C49 titanium disilicide, elements: metals | DFT (LDA) | lowest antisite pair formation energy: 4.06 eV
Mg₂CdSe₃ (space group Cc, no. 9) | DD-r²SCANH with spin-orbit coupling | computed E_gap: 3.5 eV
(310)-oriented Cu₂SnSe₂S surface (space group Cmc2₁, no. 36) | r²SCAN+rVV10 | surface energy γ: 0.5 J/m2
Y₂AgSe (space group P6₃/mmc, no. 194) | DFT (r2SCAN) | E_f: -1.1 eV per atom
UIrGe₂ (space group Immm, no. 71) | DFT (r2SCAN) | net magnetic moment μ: 0.0 μB/atom
(010)-oriented Hf₃Bi₂Sb surface (space group Cmcm, no. 63) | r²SCAN+rVV10 | work function φ: 4.4 eV
(310)-oriented Zr₈N₅ surface (space group C2/m, no. 12) | DFT (r2SCAN) | work function φ: 3.3 eV
tricalcium aluminate (space group R3̄m, no. 166) | r²SCAN+rVV10 | electron density-of-states effective mass: 0.45 m_e | hole DOS mass: 3.50 m_e | minimum interband spacing to the next-higher band over near-edge electron states: 1.12 eV | lightest principal electron mass: 0.44 m_e | electron effective mass in the heaviest direction: 0.49 m_e | energy of the lowest opposite-spin conduction state above the conduction band minimum: 0.00 eV